{"formula": "O vacancy with added N near the interface of SiO2 on the polar faces of Al0.25Ga0.75N", "case": "1.0 Å into the amorphous SiO2 from interface 1, the metal face, (0001), of Al0.25Ga0.75N against SiO2", "xc": "HSE06 hybrid DFT", "remark": "one site in one model", "net spin moment of the cell at charge +2 [Bohr magnetons]": 1, "closest-neighbor bond length of the N atom, to O, charge state +2 [Å]": 1.354, "atomic charge of N in the intrinsic atomic orbital basis, charge state +2 [e]": -0.30, "Hirshfeld spin moment of the N atom carrying the most spin, charge state +2 [Bohr magnetons]": 0.62}
{"formula": "Ge atom on the Ga site of a Ga dangling bond backed by three N, near the interface of SiO2 on the polar faces of GaN", "case": "0.6 Å into the GaN from interface 1, the Ga face, (0001), of GaN against SiO2", "xc": "HSE06 hybrid DFT", "remark": "one site in one model", "net spin moment of the cell at charge +1 [Bohr magnetons]": 1, "closest-neighbor bond length of the Ge atom, to N, charge state +1 [Å]": 1.894, "atomic charge of Ge in the intrinsic atomic orbital basis, charge state +1 [e]": 0.98, "Hirshfeld spin moment of the Ge atom carrying the most spin, charge state +1 [Bohr magnetons]": 0.52}